{"formula": "amorphous SiO2 surface with an OH density of 4.1 nm⁻²", "case": "etch step (*O)2SiF(OH) + HF(g) + H2O(g) → (*O)2SiF2 + H2O(g) + H2O(g) (HF replacing OH, with H2O as the proton's relay), bonded neighbors of one Si in the initial state: F (1.59 Å), O (1.59 Å), O (1.61 Å), O (1.63 Å), lateral cell area 1.45 nm²", "xc": "RPBE//r2SCAN+rVV10", "remark": "r2SCAN+rVV10 missed its lab check on barriers; one patch of a glass that a learned potential made; one site of one small amorphous model; the products lie above the transition state; the reference surface relaxed to a lower form; the saddle covers only part of the step; the surface is metastable, as it has a lower form", "activation energy from the adsorbed state [eV]": 0.76, "TS energy relative to separated reactants [eV]": 0.24, "overall barrier including desorption (largest rise from any state to a later one) [eV]": 0.76}
{"formula": "H-saturated Si(100)-(2×1) dimer surface, one H per dimer atom", "case": "reaction Si-H* + Hf(OMe)4 → Si-Hf(OMe)3* + MeOH (ligand exchange on a hydrogen-ended surface), periodic surface cell, 1.18 nm²", "xc": "r2SCAN+rVV10", "remark": "not checked against measurements", "activation energy from the adsorbed state [eV]": 1.10, "transition state energy with respect to the isolated reactants [eV]": 0.61, "reverse activation energy from the adsorbed products [eV]": 0.69, "overall energy barrier including desorption (largest rise from any state to a later one) [eV]": 1.27}
{"formula": "Si(110)-H surface", "case": "reaction H* + H* → H2(g) (recombinative desorption) at two bonded surface atoms (Si-H and Ge-H), periodic surface cell, 1.25 nm²", "xc": "HSE06-D3(BJ)//r2SCAN+rVV10 with a ωB97M-V cluster correction", "remark": "r2SCAN+rVV10 missed its lab check on barriers; a higher saddle may lie on the way; other bonds change too; the surface rearranged as it relaxed", "activation energy Ea [eV]": 2.63, "reverse activation energy from the adsorbed products [eV]": 0.79}